Calculated properties

HISS predicts that low-density amorphous InGaZnO4 (4.75 g/cm³) with one O atom replaced by N (at an O site originally bonded to Ga at 1.83 Å, Zn at 2.00 Å, In at 2.06 Å, Fermi level at the conduction band minimum, against ½N2 and ½O2) (remark: a learned potential made the glass; not checked against measurements, and a related check on crystals missed; a single hole may be bound too weakly; one site in one model) has an energy required to form the defect in charge state 0 of 4.45 eV. RPBE//rev-vdW-DF2 predicts that CH2CNCH* → CHCNCH* + H* on Al/Ir-terminated IrAl(110) (remark: not checked against measurements) has a reaction energy E_rxn, non-interacting separate adsorbates of -0.01 eV. vdW-DF2 gives BuSH adsorbed on Mo(110), with half a layer of O in threefold hollows (2×1) (coverage 0.89 per nm², intact) (remark: at best metastable, as a reacted form is lower in r2SCAN+rVV10) a d_min(S_ads-Mo_surf) of 2.77 Å. DFT-r2SCAN predicts that interstitial C at the NiAl(110)/Ta-terminated WC-type TaN(0001) interface (one solute atom per 1.51 nm², matched at 13:20 surface cells, rotated by 16.1°, TaN strained by 1.5% and -0.6%) (remark: not checked against measurements; an idealized interface, with no sites tried inside the TaN; a lower, rearranged form isn't counted; the host has moments that may be an artifact; the conductor would break within itself first) has a free-surface segregation energy from an interstitial site in bulk NiAl (negative if bound), solute on the NiAl fracture surface of -2.13 eV. rev-vdW-DF2 predicts that the reaction COH* → OH* + C* on Si-terminated MnP-type RhSi(011) (axes b < a < c) (remark: this method missed its lab check) has a barrier height from the adsorbed reactant to the transition state of 0.91 eV. HSE06 on r²SCAN+rVV10 geometries predicts that wurtzite ZnO containing 16.7 at.% magnesium relative to total cations (stress-free, one quasi-random Zn40Mg8O48 cell, lowest unconstrained path found for polarization reversal in 48 formula units) has a calculated energy band gap (at the transition state) of 2.97 eV. PBEsol ΔSCF on r²SCAN+rVV10 geometries predicts that an F atom (in F5W; bonded to W, and to Ru of the surface; F-W 1.97 Å, F-surface Ru 2.21 Å; one of 2 alike) of the adsorbed product of the step WF6 → WF5* + F* on bare Ru(0001) (coverage 0.99 per nm²) (remark: not checked against measurements; the product may have lower forms) has a F 1s core-electron binding energy shift (ΔCEBE) relative to F bound to W in an isolated WF6 molecule once the adsorbate-free substrate's work function is added of -3.67 eV. optB88-vdW//rev-vdW-DF2 predicts that HiPr-amd adsorbed on Si-terminated NiSi2(111) (HiPr-amd: N,N'-diisopropylacetamidine) (remark: the same calculation in rev-vdW-DF2 missed its lab check on binding energies) has a ΔG_ads (harmonic approximation, 200 °C, 10 Pa) of 0.00 eV, a ΔG_ads (harmonic approximation, 300 °C, 10 Pa) of 0.31 eV and a ΔG_ads (harmonic approximation, 400 °C, 10 Pa) of 0.61 eV. DFT-r2SCAN gives Co substituting for Cu at the (211) twin boundary in θ-CuAl2 (substituting on the most compressed Cu site, one solute atom per 0.74 nm²) (remark: not checked against measurements) a segregation energy relative to a substitutional site in bulk CuAl2 (negative = favorable segregation) of 0.06 eV. transition-state theory on CCSD(T)//PBE0-D3(BJ) predicts that the gas-phase reaction SiPh(OMe)3 + NH3 → Si(NH2)(OMe)3 + C6H6 (remark: not checked against measurements; the barrier from the reactants' complex may be much higher) has a log10 of the pseudo-first-order rate constant in s⁻¹ at 100 Pa of co-reactant and 200 °C of -19.7, a log10 of the pseudo-first-order rate constant in s⁻¹ at 100 Pa of co-reactant and 300 °C of -15.9 and a log10 of the pseudo-first-order rate constant in s⁻¹ at 100 Pa of co-reactant and 400 °C of -13.2. LAK on r²SCAN geometries gives an In atom (bonded to 5 O and 1 H; to 5 O without the defect; 2.03 Å from the defect) at interstitial H (charge -1; as H on metal; nearest metals In at 1.8 Å, In at 2.0 Å, Ga at 2.1 Å, In at 2.6 Å and In at 3.5 Å) in amorphous InGaZnO_x (In/Ga/Zn molar ratio 4/2/3) (remark: such values missed their lab check, which had only other elements; a learned potential made the glass; usually not the lowest form at this charge) a quadrupole coupling constant C_Q of ¹¹⁵In of 140 MHz. HSE06-D3(BJ)//r²SCAN+rVV10 gives the reaction C (second layer) + Si (top layer) → C (top layer) + Si (second layer) (direct exchange between the top two layers; the two bonded atoms swap places directly, with no adatom or vacancy to help) on H/Si(001)-(2×1) (2.36 nm² cell) (remark: not checked against measurements) a reaction energy (ΔE_rxn) of -0.50 eV. ωB97M-V//ωB97X-D3(BJ) predicts that the gas-phase ion-pair formation e⁻ + AlCl2(OtBu) → AlCl2⁻ + OtBu⁺ (rearranged) + e⁻ (remark: not checked against measurements) has a thermodynamic threshold energy at 0 K of 8.39 eV. DFT-r2SCAN predicts that O vacancy with added F near the amorphous HfO2/amorphous In3GaZn2O8 interface (1.2 Å into the amorphous In3GaZn2O8 from interface 1) (remark: one site in one model; the defect moves or rebonds away from this site; a lower structure may be missing; not checked against measurements) has an energy to release F to an interstitial site 5.4 Å into amorphous In3GaZn2O8, Fermi level at the VBM of amorphous In3GaZn2O8 of 1.00 eV, a binding energy (positive if bound) relative to interstitial F 5.4 Å into the amorphous In3GaZn2O8, Fermi level at mid-gap of amorphous In3GaZn2O8 of 1.81 eV and a F dissociation energy to interstitial F 5.4 Å into a-In3GaZn2O8, EF at the CBM of a-In3GaZn2O8 of 1.81 eV. PBE0-D3(BJ) predicts that the gas-phase reaction Ru(dmp)3 → Ru(dmp)2 + dmp (dmp: 3-dimethylaminopropyl) (remark: not checked against measurements) has a bond dissociation enthalpy at 298 K of 195.7 kJ mol⁻¹ and a ΔrS(298 K, 1 bar) of 227 J/(mol K). DFT-HSE06 predicts that Ti on Hf's site next to a vacancy of Hf in monoclinic HfO2 in P21/c (in the lowest form on its migration path) (remark: a rival form or path lies close; not checked against measurements) has a lowest principal value of the elastic dipole tensor for q = -4, EF = E_VBM (positive = expansive) of -0.3 eV, an intermediate principal value of the elastic dipole tensor (positive = expansive) for charge state -4, Fermi level at the VBM of 1.3 eV and a P_max(q = -4, EF = E_VBM), largest eigenvalue of the elastic dipole tensor (positive = expansion) of 18.7 eV. r²SCAN+rVV10 gives the reaction O-H* + MoF6 → O-MoF5* + HF on Cu2O(100) with bridging OH at an areal density of 5.6/nm², standing in for copper's native oxide (1.43 nm² cell) (remark: not checked against measurements; a structure isn't fully relaxed) a ΔE, separated reactants → separated products of -1.45 eV and a ΔE_des (gaseous product) of 0.74 eV. r²SCAN on HSE06 geometries predicts that the (Hf_Si–V_O) defect complex in α-quartz SiO2 in P3221, #154 (charge -1, spin 1/2, about C1 symmetry, nucleus: O with 2 Si at 1.59 to 1.68 Å, 3.82 Å from the atom with the most spin) (remark: a lower, rearranged state exists) has a nuclear quadrupole coupling constant of ¹⁷O of -4.67 MHz and an atomic spin population (Voronoi partitioning) of 0.025 electrons. RPBE on r²SCAN+rVV10 geometries gives a single Y atom adsorbed on unsupported monolayer h-BN with an O-substituted B vacancy (3 rim sites occupied by O) (remark: not checked against measurements) a through-plane migration barrier across the sheet from the landing site of 1.81 eV. HSE06-D3(BJ)//r²SCAN+rVV10 gives the reaction ZnI* + F* + HI(g) → ZnI2* + HF(g) at a top Zn atom (originally bonded to 4 F and 1 O) on (10-10) surface of fluorinated wurtzite-type ZnO, 11.9 F atoms/nm² (1.34 nm² cell) (remark: not checked against measurements; a state may be metastable; the surface is metastable, as it has a lower form) a ligand-uptake reaction energy of -0.81 eV. ωB97M-V//ωB97X-D3(BJ) gives gaseous InBrI (name: bromoiodoindium) a ΔE for cation relaxation from the neutral equilibrium structure of -0.88 eV and an E(anion, optimized) − E(anion, neutral geometry) of -0.64 eV. detailed balance with unit sticking on optB88-vdW//rev-vdW-DF2 predicts that IrI3 adsorbed on Ir(111) (remark: the same calculation in rev-vdW-DF2 missed its lab check on binding energies) has a log10 k_des (s⁻¹) at 200 °C of -44.2, a log10 k_des (s⁻¹) at 300 °C of -33.3 and a log10 k_des (s⁻¹) at 400 °C of -25.6. ωB97M-V//ωB97X-D3(BJ) gives the gas-phase dissociation AlCl2(NMe3)⁻ → AlCl2⁻ + NMe3 (remark: not checked against measurements) a dissociation energy (T = 0 K) of 0.37 eV. ωB97M-V/C-PCM//B3LYP-D4 predicts that the aqueous cleavage of the Si-Si bond of Si(OSiH3)2(SiH3)-SiH3 (a cluster model of silicon under its native oxide) by F⁻ (3 further explicit waters, etchant at 1 mol/L, associative path) (remark: this method missed its lab check) has a Gibbs free energy of the reactant complex relative to the separated reactants at 25 °C of 25.3 kJ mol⁻¹, a free-energy difference at 25 °C (first intermediate, an adduct, minus separated reactants) of 23.4 kJ mol⁻¹, a G_rel of the second TS (Si–Si bond rupture, 25 °C, zero at the isolated reactants) of 45.1 kJ mol⁻¹, a Gibbs free energy of the second intermediate (bond cleaved, new group on the central atom) relative to the separated reactants at 25 °C of 39.1 kJ mol⁻¹, a relative Gibbs energy of the third transition state (hydrogen transfer, 25 °C, separated reactants = 0) of 58.4 kJ mol⁻¹ and a product-complex free energy at 25 °C, referenced to the free reactants of -97.1 kJ mol⁻¹. RPBE-D3//r²SCAN+rVV10 predicts that MeOH adsorbed on diamond(100)-(2×1), with one H on each dimer atom (coverage 0.99 per nm², intact) (remark: not checked against measurements) has an adsorption energy E_ads (negative = exothermic) of -0.21 eV. ωB97M-V//ωB97X-D3(BJ) gives the SiH3⁺ + TeCl + 2e⁻ fragmentation channel of gas-phase Te(SiH3)Cl under electron impact (remark: not checked against measurements) a thermodynamic threshold energy at 0 K of 10.49 eV. DFT (LDA) predicts that Ga-doped, O-deficient tetragonal ZrO2 (P42/nmc) with Ga on 6.25% of cation sites and compensating vacancies on 1.56% of O sites (clamped to the polar phase's (001) plane at +1% biaxial strain, in its own lowest orientation, one quasi-random Zr30Ga2O63 cell) (remark: not checked against measurements) has a shortest cell edge in the pseudocubic setting of 4.991 Å, an intermediate pseudocubic lattice constant of 5.057 Å and a longest pseudocubic axis of 5.249 Å. harmonic transition-state theory on rev-vdW-DF2 predicts that the reaction SiCl3N(C(CH3)(NCH3))(CH3)* → SiCl2N(C(CH3)(NCH3))(CH3)* + Cl* on Si-terminated IrSi(011) (axes b < a < c) (remark: this method missed its lab check on barriers; a lower, chelated state may have been missed; DFT didn't follow the whole path) has a log10 k_fwd (s⁻¹) at 200 °C of 8.3, a log10 k_fwd (s⁻¹) at 300 °C of 9.1 and a log10 k_fwd (s⁻¹) at 400 °C of 9.6. ωB97X-D3(BJ) gives gaseous WO2Me2 (name: dimethyldioxotungsten) a Hirshfeld charge on W of 0.81 e, a partial charge per O atom (Hirshfeld) of -0.34 e and a Hirshfeld charge on each CH3 ligand of -0.07 e. DFT-r2SCAN predicts that the point defect O_i in Ta in Im-3m, #229 (in the lowest form on its migration path) (remark: the same calculation in PBEsol missed its lab check) has a trace of the relaxation volume tensor of 6.4 Å^3. r²SCAN ΔSCF on r²SCAN+rVV10 geometries gives an O atom (bonded to C, and to Al of the surface) of intact adsorbed HCHO on amorphous Al2O3 with 7.2 OH per nm² (coverage 0.90 per nm²) (remark: not checked against measurements; one small patch, and a learned potential made the glass; the surface is metastable, as it has a lower form; at best metastable, as a reacted form is lower) an initial-state contribution to the oxygen 1s chemical shift from oxygen bonded to carbon in HCHO vapour of 1.78 eV. ωB97M-V/SMD//B3LYP-D4 predicts that the aqueous cleavage of the Si-N bond of Si(OH)-NH at a corner of the cage Si4(NH)6, whose other corners bear H (a cluster model of silicon nitride) by HF with H3O⁺ (3 further explicit waters, etchant at 1 mol/L, its parts already together, direct path with no adduct) (remark: this method missed its lab check) has a Gibbs free energy of the reactant complex relative to the separated reactants at 25 °C of -28.2 kJ mol⁻¹, a Gibbs energy at 25 °C of the activated complex (forming Si···F, breaking Si···N) minus that of the isolated reactants of -16.7 kJ mol⁻¹ and a product-complex free energy at 25 °C, referenced to the free reactants of -153.5 kJ mol⁻¹.